Computed values

formula	case	functional	remark	total electron-impact ionization cross section at 8 eV [Å²]	total electron-impact ionization cross section at 10 eV [Å²]	total electron-impact ionization cross section at 12 eV [Å²]	total electron-impact ionization cross section at 15 eV [Å²]	total electron-impact ionization cross section at 20 eV [Å²]	total electron-impact ionization cross section at 30 eV [Å²]
gaseous Ga(allyl)2	name: bis(allyl)gallium	binary-encounter-Bethe (BEB) theory on Hartree-Fock orbitals with an ωB97M-V threshold	not checked against measurements	0.242	0.930	1.93	3.74	7.53	13.0
gaseous CoCp(PH3)	name: (cyclopentadienyl)(phosphine)cobalt	binary-encounter-Bethe (BEB) theory on Hartree-Fock orbitals with an ωB97M-V threshold	not checked against measurements; Hartree-Fock's electronic state may differ from DFT's	0.290	1.10	1.99	3.61	7.23	12.7
gaseous Mn(EtCp)2	name: bis(ethylcyclopentadienyl)manganese	binary-encounter-Bethe (BEB) theory on Hartree-Fock orbitals with an ωB97M-V threshold	not checked against measurements; its ionization threshold is unsure; Hartree-Fock's electronic state may differ from DFT's; a ground state's spin is unsure	0.672	1.80	3.34	6.26	13.3	24.2
gaseous NbO(OH)2	name: dihydroxooxoniobium	binary-encounter-Bethe (BEB) theory on Hartree-Fock orbitals with an ωB97M-V threshold	not checked against measurements; Hartree-Fock's electronic state may differ from DFT's	0.00110	0.201	0.390	0.961	2.70	5.39
gaseous MoCp(NO)	name: (cyclopentadienyl)(nitrosyl)molybdenum	binary-encounter-Bethe (BEB) theory on Hartree-Fock orbitals with an ωB97M-V threshold	not checked against measurements; its ionization threshold is unsure; Hartree-Fock's electronic state may differ from DFT's; a ground state's spin is unsure; spin-contaminated	0.207	0.593	1.69	3.39	6.85	12.2
gaseous CoCp(CO)(PH3)	name: carbonyl(cyclopentadienyl)(phosphine)cobalt	binary-encounter-Bethe (BEB) theory on Hartree-Fock orbitals with an ωB97M-V threshold	not checked against measurements; its ionization threshold is unsure; Hartree-Fock's electronic state may differ from DFT's	0.314	0.870	1.62	3.07	6.79	13.0
gaseous ZrCp2Cl	name: chlorobis(cyclopentadienyl)zirconium	binary-encounter-Bethe (BEB) theory on Hartree-Fock orbitals with an ωB97M-V threshold	not checked against measurements; Hartree-Fock's electronic state may differ from DFT's	0.392	1.14	2.86	5.99	12.0	20.7
gaseous HfCp(NH2)2	name: diamido(cyclopentadienyl)hafnium	binary-encounter-Bethe (BEB) theory on Hartree-Fock orbitals with an ωB97M-V threshold	not checked against measurements; Hartree-Fock's electronic state may differ from DFT's	0.649	1.39	2.88	5.05	9.30	15.3
gaseous AlMe(NEt2)	name: (diethylamido)(methyl)aluminium	binary-encounter-Bethe (BEB) theory on Hartree-Fock orbitals with an ωB97M-V threshold	not checked against measurements	0.280	0.858	1.59	3.27	7.53	13.6
gaseous AlMe(NHMe)	name: methyl(methylamido)aluminium	binary-encounter-Bethe (BEB) theory on Hartree-Fock orbitals with an ωB97M-V threshold	not checked against measurements	0.232	0.717	1.39	2.58	5.20	8.68
gaseous GaMe(Me-amd)	name: (N,N'-dimethylacetamidinato)(methyl)gallium	binary-encounter-Bethe (BEB) theory on Hartree-Fock orbitals with an ωB97M-V threshold	not checked against measurements	0.391	0.977	1.77	3.38	7.42	13.5
gaseous Rh(C5Me5)(C2H4)	name: (ethylene)(pentamethylcyclopentadienyl)rhodium	binary-encounter-Bethe (BEB) theory on Hartree-Fock orbitals with an ωB97M-V threshold	not checked against measurements; Hartree-Fock's electronic state may differ from DFT's	0.576	1.42	2.92	5.86	13.1	23.9
gaseous Sb(SiMe3)	name: (trimethylsilyl)antimony	binary-encounter-Bethe (BEB) theory on Hartree-Fock orbitals with an ωB97M-V threshold	not checked against measurements	0.0706	1.37	2.67	4.77	8.88	14.1
gaseous HfCpH2	name: (cyclopentadienyl)dihydridohafnium	binary-encounter-Bethe (BEB) theory on Hartree-Fock orbitals with an ωB97M-V threshold	not checked against measurements; Hartree-Fock's electronic state may differ from DFT's	0.275	0.723	2.01	4.06	7.56	12.3
gaseous MoMe(CO)	name: carbonyl(methyl)molybdenum	binary-encounter-Bethe (BEB) theory on Hartree-Fock orbitals with an ωB97M-V threshold	not checked against measurements; Hartree-Fock's electronic state may differ from DFT's	0.0689	0.443	1.35	2.83	5.18	8.45
gaseous ZrOBr	name: bromooxozirconium	binary-encounter-Bethe (BEB) theory on Hartree-Fock orbitals with an ωB97M-V threshold	not checked against measurements; Hartree-Fock's electronic state may differ from DFT's	0.150	0.521	1.06	2.76	5.25	8.01
gaseous Mo(NH2)2	name: diamidomolybdenum	binary-encounter-Bethe (BEB) theory on Hartree-Fock orbitals with an ωB97M-V threshold	not checked against measurements; Hartree-Fock's electronic state may differ from DFT's	0.122	0.483	1.25	2.65	4.95	7.92
gaseous Ge(NMe2)3	name: tris(dimethylamido)germanium	binary-encounter-Bethe (BEB) theory on Hartree-Fock orbitals with an ωB97M-V threshold	not checked against measurements	0.270	0.800	1.80	3.88	9.33	17.8
gaseous W(CO)2(N2)	name: dicarbonyl(dinitrogen)tungsten	binary-encounter-Bethe (BEB) theory on Hartree-Fock orbitals with an ωB97M-V threshold	not checked against measurements; Hartree-Fock's electronic state may differ from DFT's	0.133	1.33	2.46	3.81	6.29	10.4
gaseous Mo(cod)(CO)	name: carbonyl(1,5-cyclooctadiene)molybdenum	binary-encounter-Bethe (BEB) theory on Hartree-Fock orbitals with an ωB97M-V threshold	not checked against measurements; Hartree-Fock's electronic state may differ from DFT's	0.618	1.89	3.54	6.39	12.0	20.4
gaseous ZrCl2(NEtMe)	name: dichloro(ethylmethylamido)zirconium	binary-encounter-Bethe (BEB) theory on Hartree-Fock orbitals with an ωB97M-V threshold	not checked against measurements; Hartree-Fock's electronic state may differ from DFT's	0.185	0.516	1.01	3.07	7.68	14.1
gaseous Y(OMe)2	name: dimethoxoyttrium	binary-encounter-Bethe (BEB) theory on Hartree-Fock orbitals with an ωB97M-V threshold	not checked against measurements; Hartree-Fock's electronic state may differ from DFT's	1.41	2.22	2.88	4.25	6.68	10.1
gaseous Ti(OMe)	name: methoxotitanium	binary-encounter-Bethe (BEB) theory on Hartree-Fock orbitals with an ωB97M-V threshold	not checked against measurements; Hartree-Fock's electronic state may differ from DFT's; a ground state's spin is unsure	0.731	1.43	2.14	3.23	4.93	7.09
gaseous W(NH2)	name: amidotungsten	binary-encounter-Bethe (BEB) theory on Hartree-Fock orbitals with an ωB97M-V threshold	not checked against measurements; Hartree-Fock's electronic state may differ from DFT's; a ground state's spin is unsure	0.307	1.01	2.00	3.41	5.22	7.29